Calculated properties

Within HSE06 on r2SCAN geometries, a Ga atom (neighbours O at 1.84, 1.85, 1.86 and 1.95 Å; nearest metal Ga at 2.95 Å; 2.09 Å from the defect) at an O vacancy (charge +1; the missing O was bonded to 4 Ga; nearest metals Ga at 1.7 Å, Ga at 2.1 Å, Ga at 2.2 Å, Ga at 2.3 Å and Ga at 3.3 Å) in non-crystalline Ga2O3 (remark: a learned potential made the glass; this form is never the stable one in HSE06) is found to have a net s spin on the atom (in its PAW sphere) of 0.006 electrons, a net p spin on the atom (in its PAW sphere) of 0.011 electrons and a net d spin on the atom (in its PAW sphere) of 0.009 electrons.
Ge–Si bond cleavage in Ge(SiH3)3-SiH3 (a cluster model of SiGe) by F⁻ in aqueous solution (3 extra explicit H2O, [etchant] = 1 M, direct route, no adduct) was studied in B3LYP-D4/C-PCM (remark: this method missed its lab check; ωB97M-V's barriers for Ge and SiGe are far above those from measured etch rates), where its Gibbs energy rise at 25 °C (between the two points that set ωB97M-V's barrier) equals 189.3 kJ/mol.
Within r2SCAN+rVV10, pseudomorphic 2 ML Al/Ru(0001) (remark: the added element's arrangement is assumed) is found to have a work function of 4.02 eV.
the solution-phase oxidation by HO2⁻ of the Si–Si linkage in Si(OH)3–SiH3 (a cluster mimicking silicon, with water as solvent) (6 extra explicit H2O, [etchant] = 1 M, multistep oxidation pathway) was studied in r2SCAN-D4/SMD//B3LYP-D4 (remark: this method missed its lab check), where its Gibbs energy of the reactant complex relative to the separated reactants (25 °C) equals -16.2 kJ/mol, its Gibbs energy of the first transition state relative to the separated reactants (Si-O forms, 25 °C) equals 17.4 kJ/mol, its Gibbs energy of the intermediate relative to the separated reactants (adduct, 25 °C) equals 0.6 kJ/mol, its Gibbs energy of the second transition state relative to the separated reactants (Si-O forms, Si-Si breaks, O-O breaks and H transfer, 25 °C) equals -5.1 kJ/mol and its Gibbs energy of the product complex relative to the separated reactants (25 °C) equals -550.2 kJ/mol.
Within DFT-r2SCAN, a Ga atom (with a share of the trapped electrons; neighbours O at 1.86, 1.89 and 1.90 Å; nearest metal In at 2.69 Å; 1.5 Å from the defect) at an O vacancy (charge 0; the missing O was bonded to 1 In, 1 Ga and 1 Zn; nearest metals Ga at 1.5 Å, In at 1.7 Å, Zn at 2.3 Å, In at 3.2 Å and Zn at 3.4 Å) in a-InGaZnO (In:Ga:Zn = 4:2:3) (remark: not checked against measurements; a learned potential made the glass; with the core hole its sign may differ) is found to have an initial-state Ga 1s binding-energy shift (relative to its element's mean in the defect-free film) of 0.45 eV and an initial-state Ga 1s binding-energy shift (relative to the same atom without the defect) of 0.38 eV.
Cobalt replacing hafnium (CoHf) in ordered Hf0.5Zr0.5O2 in #7 (net magnetization 5 μB (q = 0), 4 μB (q = -1)) was studied in HISS (remark: the same atoms are lower as another defect; a real capture probably passes through an excited state; the carrier changes its orbital on the way; the host also self-traps holes; such barriers missed their lab check, and real ones can be far lower), where its Marcus capture barrier (hole capture at charge -1) equals 0.01 eV.
Within rev-vdW-DF2, solid Ge3NH9 (SMILES [GeH3][N]([GeH3])[GeH3]) (molecular solid, P-1, 2 f.u. per primitive cell, assumed isostructural with the silicon analogue) is found to have a density of 2.365 g/cm³ and a lowest optical phonon wavenumber at Γ of 22 cm-1.
An ordered monolayer of the alcohol C18H38O (R-OH → RO* + H*, R = octadecyl, H* on a surface anion) on (001) face of bare monoclinic HfO2 (packing density 3.79 molecules/nm², 1 per supercell) was studied in BEEF-vdW on rev-vdW-DF2 geometries (remark: not checked against measurements), where its reaction energy per molecule (from the uncoated surface and the gas, negative if favourable) equals -2.69 eV.
Within r2SCAN on r2SCAN+rVV10 geometries, a Ru atom (in O3Ru; bonded to 3 O, and to 2 Si of the surface) of reacted RuO4 (split into O2Ru (on Si) and 2 × O (on Si)) on H-terminated Si(100)-(2×1) (one H per dimer atom) (adsorption density 0.85 nm⁻²) (remark: other products may be lower; less sure, as electrons probably drifted into a level that the hole pulls down) is found to have a Bader charge of Ru (with the core hole, counting its charge) of 0.11 e and an adsorbate's gain of Bader electrons with the core hole (which overstates the charge transfer) of 0.85.
Within DFT-PBEsol, ZnO (wurtzite), Cd content 25% of cation sites ((0001) layer biaxially strained by +1%, one Zn36Cd12O48 quasirandom cell, no configurational averaging) (remark: not checked against measurements; the gap is narrow, which makes responses unsure) is found to have a longitudinal sound speed along c at open circuit of 5.53 km/s.
The reaction O-H* + SiH2I2 → O-SiH2I* + HI on amorphous SiO2 surface with an OH density of 4.1 nm⁻² (in-plane cell area 1.45 nm², pressure of the gas 10 Pa) was studied in transition-state theory on optB88-vdW//r2SCAN+rVV10 (remark: r2SCAN+rVV10 missed its lab check on sticking probabilities; one patch of a glass that a learned potential made; the slab has a lower form), where its log10 of the net rate per site in s⁻¹, ignoring competing reactions (150 °C) equals -3.4, its log10 of the net rate per site in s⁻¹, ignoring competing reactions (250 °C) equals -3.0, its log10 of the net rate per site in s⁻¹, ignoring competing reactions (350 °C) equals -2.7 and its log10 of the net rate per site in s⁻¹, ignoring competing reactions (450 °C) equals -2.4.
Within LAK on r2SCAN geometries, Nb-doped SnO2 (P42/mnm, 4.17% of Sn sites substituted, 1.1×10²¹ cm⁻³) (neutral dopants arranged periodically, fixed undoped r2SCAN cell, without spin-orbit interaction) (remark: not checked against measurements; dopant states pin the Fermi level, so the carrier count is an estimate) is found to have a Fermi level above the conduction band edge of 0.317 eV.
The reaction HfCl4 → HfCl3* + Cl* at a full inhibitor layer of butanal (bound by butanal → C4H7O* + ½ H2; 4.0 per nm²), less one molecule per cell, on bare W(110) slab (A = 1.48 nm² per cell) was studied in r2SCAN+rVV10, where its reacting Hf-Cl distance at the transition state equals 2.70 Å and its reacting Cl-W distance at the transition state equals 2.48 Å.
Within r2SCAN+rVV10//rev-vdW-DF2, the elementary step CH3N(CH3)CH2C(CH3)(O)O* + O* → CH3N(CH2)CH2C(CH3)(O)O* + OH* on Cu(111) (remark: not checked against measurements) is found to have a reaction energy (each species adsorbed separately) of 0.10 eV.
Within HSE06 (partly with r2SCAN force constants) + T-matrix and Boltzmann transport, Ba on C's site in 3C-SiC in F-43m (charge +4, no free-carrier scattering, 1e20 defects/cm³, 300 K, relaxation-time approximation) (remark: the same calculation in r2SCAN missed its lab check on dopants that give free carriers; the defect's scattering is probably a little low; from a small supercell, whose images affect the defect strongly) is found to have a phonon frequency (below which 50% of the heat is carried) of 4.7 THz and a phonon mean free path (below which 50% of the heat is carried) of 230 nm.
Within HSE06 ΔSCF on r2SCAN geometries, a vacancy of O in wurtzite BeO in P63mc (charge -2, atom: Be with 3 O at 1.60 to 1.71 Å and 3 Be at 2.11 to 2.23 Å, 2.1 Å from the defect) (remark: such values missed their lab check, which had only other elements) is found to have a core-level Be 1s binding-energy shift (relative to the perfect crystal) of -3.24 eV.
Within DFT-r2SCAN, an O atom (bonded to 3 In; 2.85 Å from the defect) at interstitial H (charge -1; as H on metal; nearest metals In at 1.8 Å, In at 2.0 Å, Ga at 2.8 Å, In at 3.0 Å and Ga at 3.1 Å) in amorphous InGaO_x (In/Ga = 3/1) (remark: not checked against measurements; a learned potential made the glass; usually not the lowest form at this charge; without the cell's charged background, about 0.2 eV higher per unit of positive charge; with the core hole its sign may differ) is found to have an initial-state O 1s binding-energy shift (relative to its element's mean in the defect-free film) of -0.15 eV and an initial-state O 1s binding-energy shift (relative to the same atom without the defect) of -0.13 eV.
Within rev-vdW-DF2, the Ta_Mo defect 4.1 Å beneath the Si-terminated (110) surface of Mo3Si is found to have a height of Ta above the clean surface's top atoms of -4.07 Å, a displacement of Ta from the lattice site of 0.02 Å, a distance from Ta to the nearest Mo of 2.47 Å, a distance from Ta to the nearest Si of 2.74 Å, a Bader charge of Ta of 0.69 e and a largest displacement of a host atom of 0.05 Å.
the O-transfer step from adsorbed IrO3 to the Ir(111) surface, IrO3* → IrO2* + O* was studied in RPBE//rev-vdW-DF2, where its activation barrier from the adsorbed reactant equals 0.43 eV.
Within LC-ωPBE-D3(BJ)/SMD//B3LYP-D4, the aqueous cleavage of the Si-O bond of Si(OH)3-OSiF3 (a cluster model of SiO2) by HF (3 further explicit waters, etchant at 1 mol/L, associative path) (remark: this method missed its lab check) is found to have a Gibbs energy of the reactant complex relative to the separated reactants (25 °C) of 19.5 kJ/mol, a Gibbs energy of the first transition state relative to the separated reactants (Si-F forms and 2 H transfers, 25 °C) of 42.9 kJ/mol, a Gibbs energy of the intermediate relative to the separated reactants (adduct, 25 °C) of 21.6 kJ/mol, a Gibbs energy of the second transition state relative to the separated reactants (Si-O breaks and H transfer, 25 °C) of 47.1 kJ/mol and a Gibbs energy of the product complex relative to the separated reactants (25 °C) of 8.6 kJ/mol.
the isolated neutral Y–Zr diatomic system (ΔE = E_pair − ΣE_atom, lowest electronic state identified) was studied in scalar-relativistic Hartree-Fock (remark: not checked against measurements), where its interaction energy (0.7 Å apart) equals 778.7 eV, its interaction energy (0.8 Å apart) equals 493.1 eV, its interaction energy (0.9 Å apart) equals 318.7 eV, its interaction energy (1 Å apart) equals 208.6 eV, its interaction energy (1.1 Å apart) equals 137.6 eV and its interaction energy (1.2 Å apart) equals 90.62 eV.
Within optB88-vdW//rev-vdW-DF2, dissociation of adsorbed SiH3I into SiH2I* and H* on Si-terminated TaSi2(10-12) (remark: the same calculation in rev-vdW-DF2 missed its lab check; it probably has a faster way to split; the saddle is mainly another motion than the bond's breaking) is found to have an activation barrier from the adsorbed reactant of 0.06 eV and an energy of the transition state relative to the gas-phase reactant of -0.38 eV.
Within PBE0-D3(BJ)/SMD//B3LYP-D4, the aqueous reaction Si(OH)2(CH3)(OSiH3) + H2O → CH4 + Si(OH)3(OSiH3) (undissociated molecules at 1 mol/L in pure water, no explicit solvent) (remark: checked against only a few measurements) is found to have a Gibbs energy of reaction at 25 °C of -93.6 kJ/mol.
Yttrium replacing zirconium (YZr) in ZrSiO4 in #141 was studied in r2SCAN with HSE06 band edges (remark: a further charge may be stable; this method missed its lab check), where its highest stable charge equals 0.00 e and its lowest stable charge equals -1 e.